DFT results

compound & symmetry & system & lab value & theory & remark & result \\
\hline
Ca$_{7}$Sn$_{2}$GeN$_{2}$ & Cmmm & neutral point defect $\mathrm{Sn_{Ca}}$ (site 1 of 4), 24-atom simulation cell & - & r²SCAN & - & DOS near E$_{F}$ (about ±0.4 eV) 0.190 states/eV per atom \\
Zr3InN2 & P63/mmc & S substituting for N, 1 in 12 & - & GAM & - & DOS near E$_{F}$ (about ±0.4 eV) 0.420 states/eV per atom \\
corundum-type V2O3 & R-3c & - & ordered moment = 1.2 μB (for V) & rev-vdW-DF2 & - & DOS near E$_{F}$ (about ±0.4 eV) 0.794 states/eV per atom; spin polarization near E$_{F}$ 48.31 %; highest spin magnetic moment among all atomic sites 1.122 μ_B \\
Fe-Pt compound Fe$_{2}$Pt & Pnma & neutral point defect $\mathrm{V_{Pt}}$, 24-atom simulation cell & - & PBEsol & - & DOS near E$_{F}$ (about ±0.4 eV) 1.042 states/eV per atom; spin polarization near E$_{F}$ -39.17 %; total spin moment per cell 46.04 μ_B; highest spin magnetic moment among all atomic sites 2.794 μ_B \\
Hf$_{4}$BN$_{3}$ & Pm$\bar{3}$m & - & - & optPBE-vdW & - & DOS near E$_{F}$ (about ±0.4 eV) 0.279 states/eV per atom \\
Mg2Rh4SnGe & P4/mmm & neutral C interstitial, 32-atom cell & - & r²SCAN & - & DOS near E$_{F}$ (about ±0.4 eV) 0.470 states/eV per atom \\
manganese boride (Mn$_{2}$B) & I4/mcm & point defect $\mathrm{Mo_{Mn}}$, on 1 of 16 sublattice sites & - & BLYP & - & DOS near E$_{F}$ (about ±0.4 eV) 0.997 states/eV per atom; total spin moment per cell 0.048 μ_B; highest spin magnetic moment among all atomic sites 0.043 μ_B \\
A15 V$_{3}$Al & - & point defect $\mathrm{In_{Al}}$, with 12.5% indium & - & N12 & - & DOS near E$_{F}$ (about ±0.4 eV) 1.456 states/eV per atom \\
MoSi2-type Cr$_{2}$Al & - & point defect $\mathrm{Cd_{Al}}$, on 1 of 9 sublattice sites & - & PBEsol & - & DOS near E$_{F}$ (about ±0.4 eV) 0.782 states/eV per atom \\
sodium copper sulfide (NaCu$_{4}$S$_{4}$) & P$\bar{3}$m1 & - & - & AM05 & - & DOS near E$_{F}$ (about ±0.4 eV) 0.260 states/eV per atom \\
NbTi$_{2}$Si$_{2}$C$_{5}$ & P3m1 & neutral point defect $\mathrm{Nb_{i}}$, 30-atom simulation cell & - & SG4 & doubtful: the cells may differ in a second way, such as a distortion that only some of them made, so their differences needn't come from the stated change & DOS near E$_{F}$ (about ±0.4 eV) 0.203 states/eV per atom \\
SnGe7 & C2/m & - & - & PBEsol & - & DOS near E$_{F}$ (about ±0.4 eV) 0.063 states/eV per atom \\
β-Ta$_{2}$N & - & point defect $\mathrm{S_{N}}$ (site 2 of 2), on 1 of 9 sublattice sites & - & r²SCAN & - & DOS near E$_{F}$ (about ±0.4 eV) 0.404 states/eV per atom \\
Y-Sc-Ag compound Y$_{2}$ScAg & P4/mmm & point defect $\mathrm{Cd_{Sc}}$, on 1 of 8 sublattice sites & - & r2SCAN+SOC & - & DOS near E$_{F}$ (about ±0.4 eV) 1.305 states/eV per atom \\
Mg-Sc-Pd-Cu compound MgSc$_{4}$PdCu$_{2}$ & R$\bar{3}$m & point defect $\mathrm{Ni_{Pd}}$, on 1 of 4 sublattice sites & - & PBEsol & - & DOS near E$_{F}$ (about ±0.4 eV) 0.849 states/eV per atom \\
TaNb$_{2}$CN$_{2}$ & P3m1 & neutral point defect $\mathrm{V_{C}}$ (site 1 of 2), 48-atom simulation cell & - & r2SCAN-L & - & DOS near E$_{F}$ (about ±0.4 eV) 0.332 states/eV per atom \\
hafnium zirconium niobium nitride (HfZr$_{5}$NbN$_{7}$) & R3m & - & - & HSE06 & - & DOS near E$_{F}$ (about ±0.4 eV) 0.283 states/eV per atom \\
Nb2Ni7 & C2/m & - & - & MVS & - & DOS near E$_{F}$ (about ±0.4 eV) 0.872 states/eV per atom \\
Cs2PdCuCl6 & I4/mmm & - & - & LDA & - & DOS near E$_{F}$ (about ±0.4 eV) 0.371 states/eV per atom \\
Pt$_{5}$Se$_{6}$Te$_{4}$ & P$\bar{3}$m1 & point defect $\mathrm{In_{Pt}}$ (next to 3 Se and 3 Te), on 1 of 20 sublattice sites & - & vdW-DF2 & - & DOS near E$_{F}$ (about ±0.4 eV) 0.322 states/eV per atom \\
Ba3Au4 & R-3 & - & - & r2SCAN+SOC & - & DOS near E$_{F}$ (about ±0.4 eV) 0.547 states/eV per atom \\
Rh-Li-Sn compound Rh$_{4}$LiSn$_{7}$ & Imma & distant dopant pair & - & BLYP & - & DOS near E$_{F}$ (about ±0.4 eV) 0.431 states/eV per atom \\
Mn-Co-Sn compound MnCo$_{2}$Sn & P4/mmm & neutral point defect $\mathrm{V_{Sn}}$, 32-atom simulation cell & - & PBEsol & - & DOS near E$_{F}$ (about ±0.4 eV) 0.867 states/eV per atom; spin polarization near E$_{F}$ 15.13 %; total spin moment per cell 37 μ_B; highest spin magnetic moment among all atomic sites 3.146 μ_B \\
Lu-Cr-Al compound LuCr$_{4}$Al$_{8}$ & I4/mmm & neutral point defect $\mathrm{Lu_{Al}}$ (12-fold site), 26-atom simulation cell & - & PBEsol & doubtful & DOS near E$_{F}$ (about ±0.4 eV) 0.776 states/eV per atom; total spin moment per cell 0.041 μ_B; highest spin magnetic moment among all atomic sites 0.783 μ_B; spin polarization near E$_{F}$ -0.07 % \\
Sr-Au-Cu compound SrAu$_{11}$Cu & P$\bar{1}$ & - & - & r2SCAN+D3(BJ)-ATM & doubtful & DOS near E$_{F}$ (about ±0.4 eV) 0.239 states/eV per atom \\
PtPd3 & P-6m2 & Cu substituting for Pt, 1 in 9 & - & HSE06 & - & DOS near E$_{F}$ (about ±0.4 eV) 1.228 states/eV per atom \\
Hf4N5 & I4/m & B substituting for N (4-fold site), 1 in 20 & - & r²SCAN & - & DOS near E$_{F}$ (about ±0.4 eV) 0.176 states/eV per atom \\
manganese ruthenium arsenide (MnRu$_{2}$As) & Fm$\bar{3}$m & - & - & SCAN & - & DOS near E$_{F}$ (about ±0.4 eV) 0.505 states/eV per atom; spin polarization near E$_{F}$ 89.08 %; highest spin magnetic moment among all atomic sites 3.480 μ_B \\
Ir-Co compound Ir$_{5}$Co$_{4}$ & I4/mmm & neutral point defect $\mathrm{C_{i}}$, 27-atom simulation cell & - & r²SCAN & not the ground state & DOS near E$_{F}$ (about ±0.4 eV) 1.056 states/eV per atom; spin polarization near E$_{F}$ -15.21 %; total spin moment per cell 25.04 μ_B; highest spin magnetic moment among all atomic sites 2.010 μ_B \\
TiPt$_{2}$S$_{2}$Se$_{4}$ & P$\bar{3}$m1 & point defect $\mathrm{I_{Se}}$ (site 1 of 2), on 1 of 16 sublattice sites & - & v2-sregTM & - & DOS near E$_{F}$ (about ±0.4 eV) 0.428 states/eV per atom \\
niobium molybdenum silicide (NbMo$_{2}$Si$_{6}$) & C222 & - & - & GAM & - & DOS near E$_{F}$ (about ±0.4 eV) 0.277 states/eV per atom \\
Y3GeTe2 & P-3m1 & - & - & LDA & - & DOS near E$_{F}$ (about ±0.4 eV) 0.345 states/eV per atom \\